DFT results

At the LAK on r²SCAN geometries level, a Zn atom (bonded to 4 O; 3.96 Å from the defect) at an O vacancy holding two H (charge 0; as two H on metals; the missing O was bonded to 3 In; nearest metals In at 2.0 Å, In at 2.3 Å, In at 2.5 Å, Zn at 2.9 Å and In at 3.4 Å) in amorphous In-Zn-O with In:Zn = 5:1 (remark: such values missed their lab check; a learned potential made the glass) shows a zinc-67 quadrupolar coupling C_Q of 21.7 MHz.